Calculated properties

Calculations on a surface Al atom (bonded to 9 Al, and to O of the adsorbate; 0.1 Å above the adsorbate-free surface's top heavy atom) beside reacted RuO4 (split into O3Ru (on Al) and O (on Al)) on pristine Al(111) (surface concentration Γ = 0.91 nm⁻²) with r2SCAN+rVV10 (remark: other products may be lower) yield a smallest bond length d(Al–Al) of 2.81 Å, a largest bond length d(Al–Al) of 2.88 Å and a surface–adsorbate Al–O bond length of 1.87 Å.